Simulation summary

Formula & Symmetry & System & Method & Remark & Result & measured \\
\hline
Au3AsTe4 & I-42m, No. 121 & +2.25% biaxial (001) strain at constant perpendicular cell length & HSE06 hybrid DFT & - & calculated band gap E_g 0.0 eV & - \\
ordered GaP0.25As0.5Sb0.25 & Pmm2, No. 25 & - & PET-MAD-S 1.6 (machine-learned potential) & - & formation energy -0.4 eV atom⁻¹ & - \\
TaNbV3 & Cm, No. 8 & under 9 GPa & r2SCAN meta-GGA & - & unit-cell parameter a 9.740 Å; length of lattice vector b 3.076 Å; lattice parameter c 6.753 Å; density 9.707 g/cm3; ⟨d_NN⟩ 2.575 Å; shortest Nb nearest-neighbour distance 2.617 Å & - \\
Hf3CN2 & I4/mmm, No. 139 & - & PET-OMAD-S (machine-learned potential) & - & formation energy -1.7 eV atom⁻¹ & - \\
Zn5Cu4 & I4/mmm & - & DFT (PBEsol) & without LO-TO splitting & highest optical phonon frequency at Γ 205 cm-1 & - \\
ordered Ba0.5Sr0.5PbO3 & Imm2, No. 44 & - & TPSS & - & calculated band gap E_g 0.5 eV & - \\
CsEuS2 & P63/mmc, No. 194 & - & HSE06 hybrid DFT & - & total magnetic moment per atom 1.5 μB per atom & - \\
Sr4CoCuAg2N2 & I4/mmm, No. 139 & - & HISS & - & calculated band gap E_g 0.0 eV & - \\
Cs2Cd2SSe2 & C2/m, No. 12 & - & RS-DDH & - & calculated band gap E_g 2.9 eV & - \\
CaLa2O4 & Fd-3m & - & DD-r2SCANH+SOC & - & calculated minimum direct band gap 6.586 eV & - \\
silicon & - & - & HISS & - & calculated band gap E_g 1.4 eV & band gap = 1.12 eV (298 K) \\
Al7As2Sb5 & R3m & -2% uniaxial strain along [11-20] & HSE06 hybrid DFT & - & ⟨ε_⊥⟩ 0.473 % & - \\
MoIrCuAl3 & P2/m, No. 10 & - & DFT (PBEsol) & - & lowest ω_opt(Γ) (< 0 if imaginary) 93.75 cm-1 & - \\
MgRhCu2 & P4/mmm, No. 123 & - & HSE06 hybrid DFT & - & calculated band gap E_g 0.0 eV & - \\
CuAlSn2O6 & R3, No. 146 & - & HSE06 hybrid DFT & doubtful & calculated band gap E_g 1.0 eV & - \\
VNbGe4 & C2/m, No. 12 & - & HSE06 hybrid DFT & - & lowest ω_opt(Γ) (< 0 if imaginary) 131.2 cm-1 & - \\